First-principles data

HSE run on ordered Al0.25Ga0.75O in C2, No. 5 finished: electron effective mass = 0.33 electron masses